B₂CS(110) surface [#122], d_slab = 10.2 Å
functional: HSE06
conduction band minimum below the vacuum level: 4.16 eV

HoOF(0001) surface [#166], d_slab = 12.5 Å
functional: PBEsol
average nearest-neighbor distance ⟨dNN⟩: 2.293 Å
film thickness t from the outermost nuclear positions: 10.83 Å
shortest interatomic distance: 2.247 Å

Au₄InP₁₀ [#160], neutral gold vacancy (3-fold site), 30-atom simulation cell
functional: HSE06
mean density of states in a window of roughly ±0.4 eV centred on EF: 0.241 states/eV per atom

Mn₂Rh₃Ge(112̄0) surface [#164], d_slab = 6.4 Å
functional: r2SCAN
mean density of states in a window of roughly ±0.2 eV centred on EF: 0.561 states/eV per atom
spin polarization near the Fermi level: 21.06 %
max. atomic spin moment ms: 4.260 μB

YbHgSn(112̄0) surface [#186], d_slab = 4.8 Å
functional: HSEsol
remark: doubtful: the cells may differ in a second way, such as a distortion that only some of them made, so their differences needn't come from the stated change
mean density of states in a window of roughly ±0.2 eV centred on EF: 0.446 states/eV per atom

HfTiInN [P-3m1], neutral Hf-on-Ti antisite, 32-atom cell, from the pure elements
functional: N12
remark: doubtful: it includes the strain energy of another functional's geometry
formation enthalpy: 0.04 eV

CoCrP₂ [#11]
functional: MS-B86bl
mean density of states in a window of roughly ±0.2 eV centred on EF: 0.581 states/eV per atom

Sc₄Au₃In(112̄0) surface [#166], d_slab = 4.8 Å
functional: r2SCAN+SOC
computed bandgap: 0.00 eV

Sc₃Pt₂ [#164]
functional: PBEsol+SOC
mean density of states in a window of roughly ±0.2 eV centred on EF: 0.565 states/eV per atom

Cr3Ir [Pm-3n], Ag substituting for Ir, 1 in 8
functional: PBEsol
mean density of states in a window of roughly ±0.4 eV centred on EF: 1.346 states/eV per atom

Pb₄CdS₃Se₂(100) surface [#107], d_slab = 8.4 Å
functional: HSE06
ionisation energy: 5.08 eV

Gd₄MnFe₃Si₄ [#121]
functional: PBEsol
volume: 17.5 Å3/atom

InGaSb₂ [#156]
functional: MACE-MPA-0 (machine-learned potential)
c44: 19.80 GPa
Voigt-Reuss-Hill Poisson ratio ν_VRH: 0.289
longitudinal sound velocity vl (polycrystalline): 3.689 km s⁻¹
polycrystalline shear wave velocity: 2.009 km s⁻¹
ΘD (elastic): 208.2 K

cubic pyrochlore Ca₂Ta₂O₇, gold incorporated on the tantalum sublattice, 1 out of 8
functional: B3LYP
remark: doubtful
computed width of the largest electronic gap close to EF: 1.619 eV

Ca₅Mg(110) surface [#123], d_slab = 5.6 Å
functional: PBEsol
remark: doubtful
mean density of states in a window of roughly ±0.2 eV centred on EF: 1.184 states/eV per atom

Sn₂GeSi₉ [#1]
functional: HSE06
computed width of the largest electronic gap close to EF: 0.782 eV
computed E_LUMO − E_HOMO: 0.782 eV